Computed values

| compound | symmetry | case | method | remark | result |
|---|---|---|---|---|---|
| Pb5Se2Te3 | I4/mmm | - | LDA | - | V/N 30.1 Å3/atom |
| LiRb₂S₄V | Fddd, no. 70 | (010) surface plane, 6.5-Å-thick slab | PBEsol | - | ionization potential 5.07 eV |
| HfTi4NbN6 | P4mm | Zr substituting for Hf, 1 in 4 | r2SCAN | - | electronic density of states near the Fermi level (within about 0.4 eV) 0.407 states/eV per atom |
| CdRbSe₂Tl | C2/m, no. 12 | phosphorus-on-selenium substitution (3-fold site), 1/12 substitution | r²SCAN+D4 | doubtful: it includes the strain energy of another functional's geometry | substitutional energy 2.33 eV |
| AlGaS₄Zn | I4̄, no. 82 | boron-on-zinc substitution, 1/5 substitution | PBEsol+D3(BJ) | doubtful: it includes the strain energy of another functional's geometry | substitutional energy 3.00 eV |
| NbMo3SSe7 | P3m1 | neutral Mo vacancy (site 2 of 3), 36-atom cell | N12 | - | electronic density of states near the Fermi level (within about 0.4 eV) 0.426 states/eV per atom |
| Ir₃Ru₃V₂ | P6̄m2, no. 187 | gold-on-iridium substitution, 1/9 substitution | r²SCAN+SOC | doubtful: it includes the strain energy of another functional's geometry | substitutional energy 1.17 eV |
| K₂Se₄TlV | I4̄2m, no. 121 | - | PET-OMat-S (machine-learned potential) | - | C11 29.38 GPa; C12 6.47 GPa; C13 5.22 GPa; C33 45.18 GPa; C44 -1.63 GPa |
| alpha-Sn | Fd-3m | Nb substituting for Sn, 12.5% Nb | r2SCAN | - | electronic density of states near the Fermi level (within about 0.4 eV) 0.552 states/eV per atom |
| HfZr3S6 | C2/m | - | SevenNet-l3i5 (machine-learned potential) | - | frequency of the lowest Γ-point optical mode (negative values denote imaginary frequencies) -38.38 cm⁻¹ |
| FrInO₂ | I4̄2d, no. 122 | (110) surface plane, 15.7-Å-thick slab | MS-PBEl | - | ionization potential 4.31 eV |
| TiNbWN3 | P-6 | neutral O interstitial, 36-atom cell | r2SCAN | - | electronic density of states near the Fermi level (within about 0.4 eV) 0.088 states/eV per atom |
| As₃MoPTa₃ | Cm, no. 8 | - | r2SCAN | - | E_form -0.63 eV per atom |
| As₃Co₂Fe₂PPd₄ | Fmm2, no. 42 | - | PBEsol | - | E_form -0.41 eV per atom |
| Mg₄O₅V | I4/m, no. 87 | (001) surface plane, 8.5-Å-thick slab | HSE06 | not the ground state | computed energy band gap 1.58 eV |
| Al₂BaGe₂ | I4/mmm, no. 139 | (101) surface plane, 8.1-Å-thick slab | EV93 | - | electronic density of states near the Fermi level (within about 0.2 eV) 0.368 states/eV per atom |
| ScCl | R-3m | sheet, 3 layers | LDA (VWN) | - | electronic density of states near the Fermi level (within about 0.2 eV) 1.826 states/eV per atom |
| CuGa₂Sc₂ | P4/mbm, no. 127 | neutral vacancy on the gallium sublattice, 30-atom cell, chemical potentials of the pure elements | r2SCAN | - | formation energy E_f 2.04 eV |
| TiNiSi-type LaPdSn | - | - | r²SCAN+SOC | doubtful: it includes the strain energy of another functional's geometry | E_form -0.98 eV per atom |
| SSc₂Se | P6₃/mmc, no. 194 | - | SevenNet-l3i5 (machine-learned potential) | - | E_form -1.78 eV per atom |
| BiIrSc | F4̄3m, no. 216 | neutral interstitial argon atom, 24-atom cell, chemical potentials of the pure elements | HSE06 | doubtful: it includes the strain energy of another functional's geometry | formation energy E_f 4.34 eV |
| MgZnW2N4 | Imm2 | - | N12 | - | computed energy band gap 0.54 eV |
| Mg3MoO6 | R3 | neutral Mg-on-Mo antisite, 70-atom cell | r2SCAN | - | total spin magnetic moment of the cell 4 μ_B; maximum spin magnetic moment on a single atom 0.547 μ_B |
| Cu₃Ga₈Pd₂ | Cmmm, no. 65 | (010) surface plane, 6.1-Å-thick slab | optPBE-vdW | doubtful: it includes the strain energy of another functional's geometry | surface energy per unit area 1.08 J m⁻² |